First-principles data

Mg8Cu2Au in No. 12 | r²SCAN | bulk modulus B_0: 54 GPa
RuMo2Se4 in No. 2 | r²SCAN | ΔE_f: -0.7 eV per atom
CsCd2F6 in No. 162 | r²SCAN | EFG tensor eigenvalue V_zz for Cs: -3.65 ×10²¹ V/m² | Cs-site field-gradient asymmetry parameter: 0.00 | magnitude of the Cs quadrupole coupling constant: 0.303 MHz | highest Cs NQR frequency: 0.065 MHz | EFG tensor eigenvalue V_zz for Cd: 2.57 ×10²¹ V/m² | Cd-site field-gradient asymmetry parameter: 0.00
BaPb2P2 in No. 166 | r2SCAN+rVV10 shifted to the HSE06 gap | long-wavelength refractive index: 3.73 | clamped-ion dielectric permittivity ε(∞): 13.9 | optical constant n at 589 nm: 4.35 | optical birefringence (λ → ∞): 0.224 | optical anisotropy Δn (589 nm): 0.827 | photon energy at which the direct absorption coefficient reaches 1 μm⁻¹: 0.86 eV
Sr2TeSe in P4/mmm | r2SCAN+rVV10 | mean atomic volume: 34 Å^3/atom
ordered Sn0.5Ge0.25Si0.25 in No. 122, 119Sn nuclear gamma resonance (NGR) spectrum | r²SCAN | isomer shift at Sn nuclei (CaSnO3 or SnO2 standard): 1.81 mm/s | quadrupole splitting ΔE_Q of Sn: 0.23 mm/s | EFG tensor eigenvalue V_zz for Sn: 2.41 ×10²¹ V/m² | Sn-site field-gradient asymmetry parameter: 0.98
InSbS in Cm | r2SCAN+rVV10 | dE_g/dP: -22.7 meV/GPa | computed volume deformation potential of the band gap a_V: 0.72 eV | computed rate of change of the minimum vertical gap with the natural logarithm of volume: 0.10 eV | bulk modulus: 31.9 GPa
SnBr4·5H2O in C2/c | HSE | computed bandgap energy: 3.6 eV
Li4P3 in Pnma | r²SCAN | imaginary part of the dielectric constant due to interband transitions at 3 eV: 4.6 | imaginary part of the dielectric constant due to interband transitions at 5 eV: 8.7
La8P3Se4S in No. 166 | r2SCAN+rVV10 | imaginary part of the dielectric constant due to interband transitions at 3 eV: 4.5 | imaginary part of the dielectric constant due to interband transitions at 5 eV: 6.8
Ti3Nb3Au in P-1 | r²SCAN | net spin moment: 0.1 Bohr magnetons per atom
Rb3RhO3 in No. 63 | r2SCAN shifted to the HSE06 gap | computed blueshift of the absorption onset from the bandgap: 0.21 eV | photon energy at which the direct absorption coefficient reaches 10 μm⁻¹: 3.98 eV | absorption coefficient at 589 nm from direct transitions: 0.00 per μm | ideal solar cell efficiency η (thickness L = 0.5 μm, direct absorption): 4.5 %